DFT results

hexagonal CdTa₃B₈ in P6/mmm, #191
functional: HISS+SOC
remark: doubtful: the cell isn't fully relaxed
near-Fermi-level density of states (DOS, window half-width ≈ 0.4 eV): 0.217 states/eV per atom

orthorhombic V₃PdAu in Fmm2, #42
functional: DFT-r2SCAN
near-Fermi-level density of states (DOS, window half-width ≈ 0.4 eV): 0.817 states/eV per atom
highest zone-center phonon frequency of the computed cell: 321.4 1/cm

α-ditantalum carbide in P3̄m1, #164
functional: optB88-vdW
near-Fermi-level density of states (DOS, window half-width ≈ 0.4 eV): 0.280 states/eV per atom

trigonal Cu₃CdZn₂Te₆ in P3m1, #156
functional: DFT-HSE06
near-Fermi-level density of states (DOS, window half-width ≈ 0.4 eV): 0.396 states/eV per atom

Sb5AsP6 in P31m
functional: HSE06+D3(BJ)
near-Fermi-level density of states (DOS, window half-width ≈ 0.4 eV): 0.136 states/eV per atom
energy relative to the composition-weighted average of AsP and SbP in their P3̄m1 forms: 5.281 meV per atom

tetragonal Rh₆ZnAgGa₄ in I4/mmm, #139
functional: optB86b-vdW
near-Fermi-level density of states (DOS, window half-width ≈ 0.4 eV): 0.353 states/eV per atom

tetragonal HfZrPt₄Ni₂ in I4/mmm, #139
functional: WC
near-Fermi-level density of states (DOS, window half-width ≈ 0.4 eV): 0.346 states/eV per atom

tetragonal Hf₃ZrGe₄Sb₄ in I4mm, #107, at p = 3 GPa
functional: r2SCAN+SOC
near-Fermi-level density of states (DOS, window half-width ≈ 0.4 eV): 0.319 states/eV per atom

monoclinic MnFeNi₁₀ in C2/m, #12
functional: DFT-HSE06
near-Fermi-level density of states (DOS, window half-width ≈ 0.4 eV): 0.221 states/eV per atom
degree of spin polarisation around EF: 3.78 %
largest on-site spin moment: 4.010 μB

tetragonal Fe₈Co₂SnSi in I4/mmm, #139
functional: DFT-PBEsol
near-Fermi-level density of states (DOS, window half-width ≈ 0.4 eV): 0.832 states/eV per atom
degree of spin polarisation around EF: 0.15 %
G_VRH: 88.95 GPa
E_Hill: 234.4 GPa
elastic stiffness coefficient c11: 344.9 GPa
elastic stiffness coefficient c12: 105.9 GPa

rhombohedral CrRu₂In in R3̄m, #166
functional: WC
remark: not the ground state
near-Fermi-level density of states (DOS, window half-width ≈ 0.4 eV): 1.075 states/eV per atom
largest on-site spin moment: 1.732 μB

Ca2Fe4B4ON in Cmmm
functional: PBEsol+SOC
near-Fermi-level density of states (DOS, window half-width ≈ 0.4 eV): 0.445 states/eV per atom
largest on-site spin moment: 1.378 μB
maximum magnitude of the site-projected orbital moment: 0.027 μB

cubic Ge₃P₄ in Fd3̄m, #227
functional: DFT-HSE06
near-Fermi-level density of states (DOS, window half-width ≈ 0.4 eV): 0.379 states/eV per atom

orthorhombic La₄Cu₃Ge in Pmm2, #25
functional: DFT-HSE06
near-Fermi-level density of states (DOS, window half-width ≈ 0.4 eV): 0.832 states/eV per atom
highest zone-center phonon frequency of the computed cell: 149.3 1/cm

RuCo2NiSi8 in P4/mmm, +3% biaxial strain in the (001) plane
functional: mBEEF
near-Fermi-level density of states (DOS, window half-width ≈ 0.4 eV): 0.364 states/eV per atom

Ta4NiIr7 in C2/m
functional: optB86b-vdW
near-Fermi-level density of states (DOS, window half-width ≈ 0.4 eV): 0.589 states/eV per atom